r2SCAN meta-GGA gives SrCaZnAsP [Cmc2$_{1}$] an avg. on-site spring constant k of Sr of 66 N/m, an avg. on-site spring constant k of Ca of 97 N/m, an avg. on-site spring constant k of Zn of 78 N/m, an avg. on-site spring constant k of As of 106 N/m and an avg. on-site spring constant k of P of 105 N/m.